DFT results

At the PBEsol level, Hg4PbSiP4 (Amm2) (at 3 GPa) shows a density of 9.836 g/cm³, a mean distance to the nearest neighbour of 2.508 Å, a shortest distance from P to its first shell of neighbours of 2.322 Å, a longest distance from P to its first shell of neighbours of 2.322 Å and a change in volume of -15.41 %. At the PBE level, HfZrCa2O6 (Fm-3m) shows a hole mass (harmonic mean over directions) of 1.253 m_e. According to LDA, ReO3-type AlF3 (remark: doubtful) has a hole mass (harmonic mean over directions) of 2.149 m_e. According to WC, Cu7Ag2Pd3 (P-4m2) (remark: doubtful) has a density of states within about 0.4 eV of the Fermi level of 0.345 states/eV per atom. At the PET-OMat-S+D3(BJ) (machine-learned potential) level, t-Te (uniaxial strain ∥ [1-100]: -4.5%) shows a lowest optical phonon at the zone centre (negative if imaginary) of 77.53 cm⁻¹. At the PET-OMat-S+D3(BJ) (machine-learned potential) level, In2Ga3N5 (R3m) shows an elastic constant C44 of 67.71 GPa, a Poisson's ratio (Hill average) of 0.274, a Vickers hardness (empirical estimate) of 11.92 GPa, a longitudinal speed of sound in a polycrystal of 6.287 km/s, a transverse speed of sound in a polycrystal of 3.509 km/s and an elastic Debye temperature of 492.4 K. According to PET-MAD-S 1.6 (machine-learned potential), GeSi2 (P-3m1) (-1.2% uniaxial strain along [1-100]) has a volume of 21 Å³ per atom. According to GFN1-xTB (tight binding), Ge3Si7 (Cm) (-1.6% uniaxial strain along [010]) has an energy relative to the unstrained cell of 2.185 meV/atom and a uniaxial stress, positive in tension of -1.940 GPa. At the LDA level, BiGaMn6 (P-6m2) shows a net magnetic moment of 1.0 μB per atom. According to CHGNet 0.3.0 (machine-learned potential), Pb2HfNbO6 (P4/mmm) (+2.25% shear strain between [110] and [001]) has an energy relative to the unstrained cell of 0.430 meV/atom and a shear stress of 0.765 GPa. According to revTPSS, PbSnHf2O6 (P4/mmm) has a computed band gap of 2.0 eV. At the HSE06@PBE level, RuO4 (C2/c) (at 8 GPa) shows a computed smallest direct gap of 3.419 eV.